Computed values

Formula & Space group & Method & Result \\
\hline
Cs$_{3}$KTl$_{2}$H$_{6}$ & P$\bar{3}$m1 & r²SCAN+rVV10 & Tl–H nearest-neighbor distance 2.02 Å; K–H nearest-neighbor distance 2.63 Å; Cs–H nearest-neighbor distance 3.25 Å \\
Na$_{4}$PaHf$_{3}$S$_{8}$ & R$\bar{3}$m & r2SCAN & Hf–S nearest-neighbor distance 2.60 Å; Pa–S nearest-neighbor distance 2.72 Å; Na–S nearest-neighbor distance 2.75 Å \\
PrYCl$_{3}$ & C2/m & r²SCAN+rVV10 & Y–Cl nearest-neighbor distance 2.74 Å; Pr–Cl nearest-neighbor distance 2.80 Å \\
ScZrCu & Fmmm & r2SCAN & minimum Cu–Cu interatomic distance 2.51 Å; Sc–Cu nearest-neighbor distance 2.77 Å; minimum Zr–Zr interatomic distance 2.89 Å \\
FeAm$_{3}$O$_{6}$ & Cmc2$_{1}$ & r²SCAN+U & Fe–O nearest-neighbor distance 1.89 Å; Am–O nearest-neighbor distance 2.26 Å \\
Ca$_{6}$AsP$_{2}$Br$_{3}$ & C2/m & r²SCAN+rVV10 & Ca–P nearest-neighbor distance 2.82 Å; Ca–As nearest-neighbor distance 2.87 Å; Ca–Br nearest-neighbor distance 3.15 Å \\
MnFe$_{2}$Te$_{3}$ & P2$_{1}$/m & r²SCAN+rVV10 & minimum Fe–Fe interatomic distance 2.52 Å; Fe–Te nearest-neighbor distance 2.62 Å; Mn–Te nearest-neighbor distance 2.69 Å \\
ScCo$_{2}$Sn & P6$_{3}$/mmc & r2SCAN & minimum Co–Co interatomic distance 2.25 Å; Co–Sn nearest-neighbor distance 2.63 Å; Sc–Co nearest-neighbor distance 2.65 Å \\
ZrMn$_{2}$Ga$_{5}$ & I4/mmm & r2SCAN & Mn–Ga nearest-neighbor distance 2.58 Å; Zr–Ga nearest-neighbor distance 2.80 Å \\
MnPd$_{5}$Au$_{6}$ & Immm & r2SCAN & Pd–Au nearest-neighbor distance 2.79 Å; Mn–Pd nearest-neighbor distance 2.81 Å \\
Ca$_{3}$Zn$_{4}$P$_{2}$ & P$\bar{6}$2m & r2SCAN & minimum Zn–Zn interatomic distance 2.62 Å; Zn–P nearest-neighbor distance 2.74 Å; Ca–P nearest-neighbor distance 2.93 Å \\
TlCo(SO$_{4}$)$_{2}$ & C2/m & r²SCAN+U & S–O nearest-neighbor distance 1.45 Å; Co–O nearest-neighbor distance 1.97 Å; Tl–O nearest-neighbor distance 2.96 Å \\
LiPa$_{5}$Se$_{8}$ & I$\bar{4}$ & r2SCAN & Li–Se nearest-neighbor distance 2.78 Å; Pa–Se nearest-neighbor distance 2.89 Å \\
Ni$_{2}$P$_{5}$O$_{16}$ & P2/c & r²SCAN+U & P–O nearest-neighbor distance 1.49 Å; Ni–O nearest-neighbor distance 1.86 Å \\
NaCuZrSeS$_{2}$ & Cmcm & r2SCAN & Cu–S nearest-neighbor distance 2.26 Å; Cu–Se nearest-neighbor distance 2.43 Å; Zr–S nearest-neighbor distance 2.58 Å; Na–S nearest-neighbor distance 3.00 Å \\
C$_{7}$H$_{13}$BCl$_{3}$NTi & P2$_{1}$ & r²SCAN+rVV10 & H–C nearest-neighbor distance 1.08 Å; minimum C–C interatomic distance 1.40 Å; N–C nearest-neighbor distance 1.40 Å; N–B nearest-neighbor distance 1.47 Å; Ti–Cl nearest-neighbor distance 2.23 Å \\
NaBiWO$_{4}$(SeO$_{4}$) & I$\bar{4}$ & r2SCAN & Se–O nearest-neighbor distance 1.65 Å; W–O nearest-neighbor distance 1.79 Å; Bi–O nearest-neighbor distance 2.40 Å; Na–O nearest-neighbor distance 2.49 Å \\
Ba$_{3}$Cu$_{2}$Zn$_{2}$P$_{4}$ & P$\bar{3}$m1 & r2SCAN & Cu–P nearest-neighbor distance 2.41 Å; Zn–P nearest-neighbor distance 2.49 Å; Ba–P nearest-neighbor distance 3.22 Å \\
Ni$_{5}$Ge & Cmme & r2SCAN & minimum Ni–Ni interatomic distance 2.46 Å; Ni–Ge nearest-neighbor distance 2.47 Å \\
LiSc$_{2}$TaO$_{6}$ & R3 & r2SCAN & Ta–O nearest-neighbor distance 1.93 Å; Sc–O nearest-neighbor distance 2.03 Å; Li–O nearest-neighbor distance 2.04 Å \\
Cs$_{2}$RbAg$_{2}$F$_{7}$ & I4/mmm & r2SCAN & Ag–F nearest-neighbor distance 2.13 Å; Cs–F nearest-neighbor distance 3.00 Å; Rb–F nearest-neighbor distance 3.02 Å \\
TaCr & P6$_{3}$/mmc & r2SCAN & minimum Cr–Cr interatomic distance 2.37 Å; Ta–Cr nearest-neighbor distance 2.53 Å; minimum Ta–Ta interatomic distance 2.93 Å \\
Cu$_{3}$MgFe$_{4}$O$_{12}$ & Im$\bar{3}$ & r²SCAN+U & Cu–O nearest-neighbor distance 1.85 Å; Fe–O nearest-neighbor distance 1.97 Å; Mg–O nearest-neighbor distance 2.58 Å \\
CaMg$_{3}$Pt$_{2}$ & C2/m & r2SCAN & Mg–Pt nearest-neighbor distance 2.54 Å; Ca–Pt nearest-neighbor distance 3.25 Å \\